Simulation summary

| Crystal | Space group | System | Functional | Computed band gap [eV] |
|---|---|---|---|---|
| Bi<sub>2</sub>SO<sub>5</sub> | P1, triclinic | external pressure of 7.5 GPa | PBEsol+D3(BJ) | 1.81 |